Calculated properties

Compound, Space group, Case, Functional, Remark, max. atomic spin moment ms [μ_B]
InCoMn₂N, P4/mmm, (001) plane strained biaxially by -1%, HSE, -, 3.366
BaLaNiSbO6, Cm, at 2 GPa, GGA-PBEsol, -, 1.540
CrLi₂I₄, C2/m, -, r²SCAN, -, 3.837
Sn₂Mn₃Se₂, R3̄m, (0001)-layered antiferromagnetic order, HSE, -, 3.478
HMnOCl, Cmc2₁, -, SOGGA11, -, 4.526
C10H6Br2CuI4N2, P-1, -, TASK, -, 0.509
CsKUBr6, F-43m, -, PBEsol+U, -, 2.118
FeCa₂O₃Br, P4/nmm, -, HISS, not the ground state, 4.090